Simulation summary

| Compound | Symmetry | System | Theory | Remark | Result |
|---|---|---|---|---|---|
| HfSiCSn | Pmm2 | using the PbSiCSn cell parameters | rev-vdW-DF2 | - | density of states within about 0.2 eV of the Fermi level 0.731 states/eV per atom; mean Fermi velocity 3.308 10⁵ m/s |
| LaAuAl3 | I4mm | using the LaCuAl3 cell parameters | PBEsol | - | density of states within about 0.2 eV of the Fermi level 0.252 states/eV per atom |
| HfNbO4 | P-4m2 | - | r2SCAN | - | density of states within about 0.2 eV of the Fermi level 0.647 states/eV per atom |
| Be5Pd | F-43m | -1% biaxial strain in the (110) plane | PBEsol | - | density of states within about 0.2 eV of the Fermi level 0.142 states/eV per atom |
| Mn2ZnTe3 | P-3m1 | ε_[0001] = -0.5%, uniaxial | r2SCAN | - | density of states within about 0.2 eV of the Fermi level 0.440 states/eV per atom; spin polarisation near the Fermi level 12.03 %; largest spin moment on one atom 4.181 μB |
| TaCr3VN5 | Cm | +3.6% uniaxial strain along [010], other dimensions held | SCAN | - | density of states within about 0.2 eV of the Fermi level 0.759 states/eV per atom; energy relative to the unstrained cell 20.86 meV/atom; uniaxial stress, positive in tension 20.59 GPa |
| In5P3Bi2 | I-4m2 | - | optB88-vdW | doubtful | density of states within about 0.2 eV of the Fermi level 0.041 states/eV per atom |
| NbW2S5Se | - | 2D form, uniaxial ε = -1.5% along the shortest lattice translation | PBE | - | density of states within about 0.2 eV of the Fermi level 0.387 states/eV per atom; energy relative to the unstrained cell 2.957 meV/atom; uniaxial stress, positive in tension -1.907 N/m |
| ZrCu | P-6m2 | - | LDA (VWN) | - | density of states within about 0.2 eV of the Fermi level 0.942 states/eV per atom; mean Fermi velocity 3.518 10⁵ m/s |
| NbW2Si6 | C222 | - | revTPSS | - | density of states within about 0.2 eV of the Fermi level 0.249 states/eV per atom |
| HfTaNbN3 | P3m1 | - | PBE | - | density of states within about 0.2 eV of the Fermi level 0.411 states/eV per atom |
| WTi3C4 | R-3m | - | PBEsol | - | density of states within about 0.2 eV of the Fermi level 0.272 states/eV per atom |
| CdSnSSe | P4/mmm | using the PbSnSSe cell parameters | PBE | - | density of states within about 0.2 eV of the Fermi level 0.179 states/eV per atom; mean Fermi velocity 6.728 10⁵ m/s |
| TaHf4C2N3 | R-3m | under biaxial strain of +2.4% in the (0001) plane | PBEsol | - | density of states within about 0.2 eV of the Fermi level 0.285 states/eV per atom; energy relative to the unstrained cell 20.47 meV/atom; mean in-plane stress, positive in tension 12.01 GPa |
| Ti5CN4 | I4/m | using the Hf5CN4 cell parameters | PBEsol | - | density of states within about 0.2 eV of the Fermi level 0.453 states/eV per atom |
| KHgCl3 | Pm-3m | pressurized to 1 GPa | r2SCAN | - | density of states within about 0.2 eV of the Fermi level 0.036 states/eV per atom |